Calculated properties

We ran GGA-PBEsol on trigonal C₃Ge₄Si (space group P3m1) (remark: doubtful: it includes the strain energy of another functional's geometry) and found that its E_form is 0.37 eV per atom.

We ran rev-vdW-DF2 on WHfTe4 (space group P3m1) (at 4 GPa) and found that its D(E) averaged from about 0.2 eV below to about 0.2 eV above E_F is 0.365 states/eV per atom.

When NaLaSn2O6 (space group P4/mmm) is calculated with MACE-MPA-0 (machine-learned potential), the volume per atom is 13.6 Å³ per atom.

We ran HSE06 hybrid DFT on monoclinic ordered MgGe₀.₅Sn₀.₅O₃ (space group Cc) and found that its theoretical E_g (direct) is 3.992 eV.

We ran PBE+D3(BJ) on trigonal AlCl₃ (space group P321) (remark: doubtful: it includes the strain energy of another functional's geometry) and found that its energy relative to the R3̄c phase is 93.97 meV/atom.

We ran PBEsol+SOC on tetragonal ordered Sr₀.₅Ca₀.₅ (space group P4/mmm) and found that its D(E) averaged from about 0.2 eV below to about 0.2 eV above E_F is 1.242 states/eV per atom and its ⟨v_F⟩ is 2.815 10⁵ m/s.

We ran revPBE on hexagonal Ca₃FeN₃ (space group P6₃/m) and found that its total magnetic moment per atom is 0.00 μB per atom.

We ran GGA-PBEsol on trigonal Cr₇N₈W (space group P3m1) (in the WMo₇N₈ lattice) (remark: doubtful) and found that its average nearest-neighbor distance ⟨d_NN⟩ is 1.994 Å and its average nearest-neighbor distance at the 6-coordinate Cr site is 2.167 Å.

When CrSb2 (space group Pnn2) is calculated with GGA-PBEsol, the length of lattice vector a is 5.937 Å, the b lattice parameter is 6.790 Å, the c is 3.245 Å, the mass density is 7.503 g/cm3 and the average nearest-neighbor distance ⟨d_NN⟩ is 2.649 Å. In experiments on CrSb2 (loellingite, Pnnm), the density is 7.24 g/cm³.

We ran GGA-PBEsol on PTaO4 (space group Cmmm) (+2% uniaxial strain along [010]) and found that its length of lattice vector a is 6.479 Å, its b lattice parameter is 6.685 Å, its c is 2.654 Å, its mass density is 7.971 g/cm3, its average nearest-neighbor distance ⟨d_NN⟩ is 1.778 Å and its shortest O–neighbor distance in the first coordination shell is 1.689 Å.

We ran SevenNet-l3i5 (machine-learned potential) on HfZrW2O8 (space group C222) (remark: doubtful: it relaxed to a cell whose proportions differ from the given one's by over 8%) and found that its softest optical mode frequency at q = 0 (negative if unstable) is -95.87 1/cm.

We ran PET-OMAD-S (machine-learned potential) on LuY2O4Cl (space group P4/mmm) and found that its volume per atom is 16.3 Å³ per atom.

We ran GGA-PBEsol on orthorhombic Ga₃N₄Sb (space group Amm2) and found that its volume per atom is 12.8 Å³ per atom.

We ran GGA-PBEsol on tetragonal LuO₄Ta (space group P4̄m2) and found that its hole effective mass m_h* harmonically averaged over directions is 1.408 m₀.

We ran GGA-PBEsol on tetragonal InN₂Y (space group P4/mmm) and found that its C44 is 105.1 GPa, its isotropic Poisson ratio (VRH) is 0.236, its polycrystalline longitudinal elastic wave velocity v_l is 6.599 km s⁻¹, its transverse acoustic velocity v_T in polycrystalline form is 3.880 km s⁻¹ and its Debye temperature Θ_D from the average sound velocity is 534.5 K.

We ran GGA-PBE on bcc Fe (uniaxial strain ε = -1.2% along [001]) and found that its D(E) averaged from about 0.2 eV below to about 0.2 eV above E_F is 0.925 states/eV per atom, its ⟨v_F⟩ is 4.221 10⁵ m/s, its spin polarization around the Fermi energy is 45.23 % and its highest spin magnetic moment among all atomic sites is 2.124 μB. When unstrained Fe (bcc, Im-3m) is measured, the ordered moment is 2.2 μB (for Fe, 0 K, neutron diffraction).